DFT results

SOGGA11 gives Ag12NiIn3 [P4/mmm, No. 123] a density of states N(E) averaged over approximately EF ± 0.4 eV of 0.380 states/eV per atom.

HSE06+D3(BJ) predicts that TaPt4S7Se3 [P3m1, No. 156] (under +6.75% shear between [1-100] and [0001]) has a density of states N(E) averaged over approximately EF ± 0.4 eV of 0.116 states/eV per atom.

DFT (PBEsol) predicts that La6Zn4CdSi [Cmmm, No. 65] has a density of states N(E) averaged over approximately EF ± 0.4 eV of 0.878 states/eV per atom, a Hill shear modulus of 23.75 GPa, a Young's modulus E in the Hill approximation of 62.16 GPa, a ν_VRH of 0.308, a polycrystalline P-wave velocity of 3.582 km s⁻¹ and a transverse sound velocity vt of the polycrystalline aggregate of 1.886 km s⁻¹.

DFT (r2SCAN) gives MnAg8Cu2 [C2/m] a density of states N(E) averaged over approximately EF ± 0.4 eV of 0.292 states/eV per atom, a spin polarization ratio near the Fermi energy of -9.30 % and a maximum atom-resolved spin moment of 4.413 μB.

DFT (r2SCAN) predicts that ZrNbCAs [P-3m1] (+2.4% biaxial strain in the (10-10) plane, other dimensions held) has a density of states N(E) averaged over approximately EF ± 0.4 eV of 0.377 states/eV per atom, a strain energy of 23.93 meV atom⁻¹ and a mean biaxial stress (tension positive) of 9.792 GPa.

DFT (r2SCAN) gives Sc8Fe3RuPd4 [I4/mmm, No. 139] a density of states N(E) averaged over approximately EF ± 0.4 eV of 0.326 states/eV per atom.

DFT (PBEsol) gives PtFe15 [Pm-3m, No. 221] (-1% uniaxial deformation along [001]) a density of states N(E) averaged over approximately EF ± 0.4 eV of 0.906 states/eV per atom, a spin polarization ratio near the Fermi energy of 16.49 %, a maximum atom-resolved spin moment of 2.354 μB, a strain energy of 0.720 meV atom⁻¹ and a uniaxial stress σ (positive in tension) of -1.882 GPa.

DFT (PBEsol) gives Lu2Cu2S5 [P42/m, No. 84] (lattice parameters set to La2Cu2S5 values) a density of states N(E) averaged over approximately EF ± 0.4 eV of 0.320 states/eV per atom.

DFT (PBEsol) gives Li2GaMnSe4 [P2/m, No. 10] (AFM, alternating (001) planes) a density of states N(E) averaged over approximately EF ± 0.4 eV of 0.312 states/eV per atom, a maximum atom-resolved spin moment of 3.384 μB and an energy referenced to the solution from a ferromagnetic initial guess of 30.18 meV per Mn atom.

GAM predicts that TaWS5 [C2/c] has a density of states N(E) averaged over approximately EF ± 0.4 eV of 0.512 states/eV per atom.

DFT (PBEsol) gives Al2In2NPAs2 [Pmm2] a density of states N(E) averaged over approximately EF ± 0.4 eV of 0.069 states/eV per atom.

optPBE-vdW gives Zr2Ti2W3N7 [R3m, No. 160] (lattice parameters set to Zr2Ti2Cr3N7 values) a density of states N(E) averaged over approximately EF ± 0.4 eV of 0.435 states/eV per atom.

DFT (r2SCAN) gives SnPtS2Te2 [Imm2, No. 44] (uniaxial [010] strain of +2%, laterally clamped) a density of states N(E) averaged over approximately EF ± 0.4 eV of 0.185 states/eV per atom, a strain energy of 1.892 meV atom⁻¹ and a uniaxial stress σ (positive in tension) of 1.154 GPa.

hybrid DFT (HSE06) predicts that Sc7Ni2Te2 [Imm2, No. 44] (+3% uniaxial deformation along [100]) has a density of states N(E) averaged over approximately EF ± 0.4 eV of 0.602 states/eV per atom, a strain energy of 6.099 meV atom⁻¹ and a uniaxial stress σ (positive in tension) of 2.897 GPa.

DFT (r2SCAN) gives Ta2Nb9 [C2/m, No. 12] (+3% uniaxial deformation along [001]) a density of states N(E) averaged over approximately EF ± 0.4 eV of 1.371 states/eV per atom, a strain energy of 4.883 meV atom⁻¹ and a uniaxial stress σ (positive in tension) of 2.344 GPa.

r²SCAN+rVV10 predicts that Zr5Se8Te2 [P3m1, No. 156] has a density of states N(E) averaged over approximately EF ± 0.4 eV of 0.200 states/eV per atom.

hybrid DFT (HSE06) predicts that Si9C7 [P3m1] (at 8 GPa) has a density of states N(E) averaged over approximately EF ± 0.4 eV of 0.132 states/eV per atom.

r²SCAN+rVV10 predicts that MgCd2Y3Au2Ag [Ama2, No. 40] has a density of states N(E) averaged over approximately EF ± 0.4 eV of 0.633 states/eV per atom and a relative energy taking the Amm2 atomic ordering with 67% unlike-species pairs as zero of 3.372 meV atom⁻¹.

hybrid DFT (HSE06) gives Ni2AgS4 [P2/m, No. 10] (under 3 GPa) a density of states N(E) averaged over approximately EF ± 0.4 eV of 0.107 states/eV per atom.

DFT (PBEsol) gives HfRuGe [Pnma, No. 62] ((100) plane strained biaxially by -1%) a density of states N(E) averaged over approximately EF ± 0.4 eV of 0.478 states/eV per atom, a strain energy of 4.002 meV atom⁻¹ and a mean biaxial stress (tension positive) of -3.828 GPa.

DFT (r2SCAN) gives YHfPt6 [Cmmm, No. 65] (P4/mmm site ordering) a density of states N(E) averaged over approximately EF ± 0.4 eV of 0.461 states/eV per atom.

DFT (LDA) predicts that VPt2S2Se4 [P3m1, No. 156] (FM) has a density of states N(E) averaged over approximately EF ± 0.4 eV of 0.412 states/eV per atom, a spin polarization ratio near the Fermi energy of 48.54 % and a maximum atom-resolved spin moment of 1.194 μB.

BEEF-vdW gives SrCo2Al9 [P6/mmm, No. 191] a density of states N(E) averaged over approximately EF ± 0.4 eV of 0.203 states/eV per atom.

hybrid DFT (HSE06) gives La3Pd4Ga4 [Immm] a density of states N(E) averaged over approximately EF ± 0.4 eV of 0.594 states/eV per atom.

hybrid DFT (HSE06) predicts that Co2Pt2Ni3Al7 [P4/mmm, No. 123] has a density of states N(E) averaged over approximately EF ± 0.4 eV of 0.270 states/eV per atom.

BEEF-vdW predicts that MnFePtCo [Imm2, No. 44] (-3.6% uniaxial deformation along [100]) has a density of states N(E) averaged over approximately EF ± 0.4 eV of 1.249 states/eV per atom and a maximum atom-resolved spin moment of 2.706 μB.

DFT (r2SCAN) predicts that Hf3GeC2 [P63/mmc, No. 194] has a density of states N(E) averaged over approximately EF ± 0.4 eV of 0.258 states/eV per atom.

hybrid DFT (HSE06) gives Fe2Co7Ni3 [Cm] a density of states N(E) averaged over approximately EF ± 0.4 eV of 0.350 states/eV per atom, a spin polarization ratio near the Fermi energy of -38.06 % and a maximum atom-resolved spin moment of 3.197 μB.

DFT (LDA) gives CrAl3 [I4/mmm] a density of states N(E) averaged over approximately EF ± 0.4 eV of 0.490 states/eV per atom and a maximum atom-resolved spin moment of 1.486 μB.

BEEF-vdW gives BaSrMg5Ag5 [Pmmm, No. 47] a density of states N(E) averaged over approximately EF ± 0.4 eV of 0.518 states/eV per atom.

HISS gives Mn3Pt5 [P2/m, No. 10] ((001) plane strained biaxially by -0.5%) a density of states N(E) averaged over approximately EF ± 0.4 eV of 0.328 states/eV per atom and a maximum atom-resolved spin moment of 4.392 μB.

rev-vdW-DF2 gives YCu2Bi2Te2O4 [I4/mmm, No. 139] a density of states N(E) averaged over approximately EF ± 0.4 eV of 0.169 states/eV per atom.